Calculations on AgCd2InS4 [Cm] (pair: Ag Cd) with PET-MAD scaled to r2SCAN, in a cluster expansion on structures that the potential relaxed and DFT didn't (remark: or higher) yield a temperature of full disorder by a learned potential's cluster expansion, scaled to DFT of 4000 K.